DFT results

Ba₅Sb₄ (space group Cmce, orthorhombic) by HSE06 hybrid DFT => calculated min. direct gap 1.12 eV, calculated SOC-corrected band gap 0.70 eV